Calculated properties

K0.5Na0.5Ta0.5Nb0.5O3/LaGaO3 heterostructure grown on SrTiO3(001) by a dielectric-dependent hybrid with spin–orbit coupling => valence band lineup (K0.5Na0.5Ta0.5Nb0.5O3 measured from LaGaO3) -0.027 eV, calculated energy gap of K0.5Na0.5Ta0.5Nb0.5O3 3.525 eV, calculated energy gap of LaGaO3 5.777 eV
PdSi/Si(110) interface, with interfacial Be by r2SCAN with HSE06 band edges (remark: this method failed its lab check) => n-type Schottky barrier 0.61 eV, p-type Schottky barrier 0.51 eV
interfacial arsenic impurity on silicon lattice sites, PdSi(001) on Si(111), 1.3 × 10¹⁴ atoms per square centimeter by r2SCAN meta-GGA (remark: an idealized interface; this method failed its lab check) => ΔΦBn (doped − undoped) 0.04 eV
Fm-3m Co(111) on P-3m1 CaI2(0001) by r2SCAN+rVV10 (remark: this method failed a lab check: work of separation) => ideal work of separation 0.31 J/m2
ScAl3 on ZnS(110) by r2SCAN meta-GGA => specific interfacial energy -0.25 J/m2
zinc-blende BeTe(110)/cubic AlAs(110) by r2SCAN+rVV10 => work of separation W_sep 1.52 J/m2, minimum atom–atom separation across the interface 2.23 Å, dipole at the interface -0.06 eV
C-type Tm2O3(110)/ferroelectric orthorhombic HfO2(110) by r2SCAN+rVV10 => ideal work of separation 3.44 J/m2, closest atomic contact across the interface 2.08 Å, interfacial dipole energy -1.03 eV
C49-TiSi2/N-terminated diamond(110) interface by r2SCAN with HSE06 band edges (remark: this method failed its lab check) => n-type Schottky barrier 2.94 eV, p-type Schottky barrier 2.36 eV
I4/mmm MoSi2(001) on Pn-3m Ag2O(110) by r2SCAN+rVV10 with HSE06 band edges (remark: this method failed a lab check: a barrier's change between two metals on one substrate) => n-type Schottky barrier -0.02 eV, p-type Schottky barrier 1.05 eV
Bi(0001) on ZnO(10−10) (wurtzite structure) by r2SCAN+rVV10 => interfacial spacing d 2.48 Å
rhombohedral LaCuO2(01-12)/α-BaCu2S2(001) heterojunction by r2SCAN+rVV10 with HSE06 band edges => valence band lineup (LaCuO2 measured from BaCu2S2) -1.17 eV, conduction band lineup (LaCuO2 measured from BaCu2S2) 0.61 eV
monoclinic As2Te3(201)/orthorhombic Sc2Te3(001) by r2SCAN+rVV10 => ideal work of separation 0.31 J/m2, closest atomic contact across the interface 3.11 Å, interfacial dipole energy -0.50 eV
cubic AlSb(100)/rhombohedral NaLuS2(10-14) heterojunction by r2SCAN+rVV10 with HSE06 band edges => valence band lineup (AlSb measured from NaLuS2) 2.24 eV, conduction band lineup (AlSb measured from NaLuS2) 0.55 eV
β-Al0.75Ga1.25O3/β-Al1.25In0.25Ga0.5O3 on β-Al0.75Ga1.25O3(001) by a dielectric-dependent hybrid with spin–orbit coupling (remark: this method failed a lab check: barrier for holes) => valence band lineup (β-Al0.75Ga1.25O3 measured from β-Al1.25In0.25Ga0.5O3) 0.129 eV
pyrite CoS2(100)/cubic Laves phase HfMo2(100) by r2SCAN+rVV10 => ideal work of separation 4.06 J/m2, closest atomic contact across the interface 2.32 Å, Φ(CoS2) − Φ(HfMo2) 0.89 eV
orthorhombic PtSi(011)/trigonal La2O3(01-11) by r2SCAN+rVV10 (remark: this method failed a lab check: work of separation) => ideal work of separation 1.76 J/m2
Cmc21 Mg2PN3(100) on Fm-3m GeTe(110) by r2SCAN+rVV10 with HSE06 band edges => valence band lineup (Mg2PN3 measured from GeTe) -1.09 eV, conduction band lineup (Mg2PN3 measured from GeTe) 3.78 eV
largely disordered LaRu on amorphous HfO2 with 4.5 O/nm² between them by r2SCAN meta-GGA (remark: a learned potential made the glass; this method failed its lab check) => WF_eff 3.424 eV
Sr(111) on Ti2N(110) (anti-rutile structure) by r2SCAN+rVV10 => ideal work of separation 1.62 J/m2, W_adh (upper limit 2 × metal surface energy) 0.86 J/m2, equilibrium contact angle 0 degrees, interfacial spacing d 2.29 Å
rhombohedral Bi3Se4(0001)/hexagonal BeO(10-10) by r2SCAN+rVV10 (remark: this method failed a lab check: work of separation) => ideal work of separation 0.29 J/m2
interface between amorphous Si0.6Ta0.4O1.89N0.21 and GaN by dielectric-dependent PBE0 (remark: a learned potential made the glass) => calculated gate dielectric bandgap 6.298 eV
I4/mmm Nd2O2Te(103) on R-3m La2GeI2(0001) by r2SCAN+rVV10 with HSE06 band edges (remark: 4f levels left out) => valence band lineup (Nd2O2Te measured from La2GeI2) 0.39 eV, conduction band lineup (Nd2O2Te measured from La2GeI2) 1.92 eV
MoSi2/Si(001) interface, with interfacial S by r2SCAN with HSE06 band edges (remark: this method failed its lab check) => n-type Schottky barrier 0.57 eV, p-type Schottky barrier 0.55 eV
GaSe on CdPSe3 by r2SCAN+rVV10 with HSE06 band edges (remark: this method failed a lab check: barrier for holes) => valence band lineup (CdPSe3 measured from GaSe) 0.116 eV